Computed values

When CoSi in Immm is calculated with r²SCAN, the electronic density of states near the Fermi level (within about 0.2 eV) is 0.513 states/eV per atom and the average vF is 3.120 10⁵ m/s. When Sr2CaMg3 in P4/mmm is calculated with r²SCAN, the average volume per atom is 35 Å^3/atom.